Calculated properties

With DFT-r2SCAN, we obtain for CaAgCuCl₄ in P4/mmm, No. 123 a volume of 23.4 Å³/atom. With DFT-r2SCAN, we obtain for NiTh₅N₄ in R3m, No. 160 a density of 11.47 g/cm³, an energy above competing phases of 124 meV/atom, a cohesive energy of 6.69 eV/atom and a states at Fermi level of 0.56 per eV per atom.